Computed values

Q: What does HSE06 give for Sb replacing Ta (SbTa) in TaLaBa$_{2}$O$_{6}$ [No. 148] (1 in 4)?
A: The a is 6.135 Å, the length of lattice vector c is 14.80 Å, the average nearest-neighbor distance at the 6-coordinate dopant site is 1.995 Å and the change in cell volume per atom is -0.114 %.